Simulation summary

Compound & Space group & Theory & Formation energy per atom [eV atom⁻¹] & measured \\
\hline
Mg2NbPt3 & P4/mmm & DFT-r2SCAN & -0.83 & - \\
orthorhombic Ca3Au2Bi3 intermetallic & Cmcm & r2SCAN+rVV10 & -0.73 & - \\
rhombohedral gadolinium tantalum chloride (GdTa6Cl18) & R-3 & r2SCAN+rVV10 & -1.77 & - \\
monoclinic Sr2Tc2Ge2N & C2/m & DFT-r2SCAN & -0.62 & - \\
cubic sodium barium mercury fluoride (Na4BaHg3F12) & Im-3 & DFT-r2SCAN & -2.52 & - \\
monoclinic potassium copper cobalt selenide (KCuCoSe3) & P21/m & DFT-r2SCAN & -0.56 & - \\
LuOsH5 & Cmcm & DFT-r2SCAN & -0.45 & - \\
orthorhombic La2Mg4RhCu intermetallic & Amm2 & DFT-r2SCAN & -0.34 & - \\
MgTaNi14 & P4/mmm & DFT-r2SCAN & -0.07 & - \\
orthorhombic In & Fmmm & DFT-r2SCAN & 0.00 & - \\
monoclinic SrCa6Ir intermetallic & C2/c & DFT-r2SCAN & -0.16 & - \\
rhombohedral chromium carbide (Cr3C2) & R-3c & DFT-r2SCAN & 0.05 & Cr3C2 (orthorhombic, Pnma): formation enthalpy = -87.8 kJ/mol (298 K) \\